First-principles data

According to HSE, CuGaGeS4 (space group I-4) has a net moment of 0.00 μB/atom.
At the r2SCAN+rVV10 level, ordered CdTe0.75Se0.25 (space group Pmm2) shows a net moment of 0.00 μB/atom.
According to r²SCAN, La3BiO7 (space group Cmcm) has a net moment of 0.00 μB/atom.
At the r²SCAN level, Pb2MgO3 (space group Pnma) shows a net moment of 0.00 μB/atom.
At the r²SCAN level, SrCa2(PO4)2 (space group R-3m) shows a net moment of 0.00 μB/atom.
At the r2SCAN+rVV10 level, InSn2S4 (space group Cmmm) shows a net moment of 0.00 μB/atom.
At the r²SCAN level, Ca2InN (space group Cmcm) shows a net moment of 0.00 μB/atom.
At the HSE06+D3 level, CdAlSbSe (space group R3m) shows a net moment of 0.00 μB/atom.
At the r²SCAN level, Ce2Co3Ga5 (space group Ibam) (remark: the magnetic order is undecided) shows a net moment of 0.11 μB/atom.
According to r2SCAN+rVV10, NaBiTe2 (space group Fd-3m) has a net moment of 0.00 μB/atom.
According to r²SCAN, Zr4Cd2O (space group C2/m) has a net moment of 0.00 μB/atom.
According to r²SCAN, Fe6GaAl (space group Cmmm) has a net moment of 1.81 μB/atom.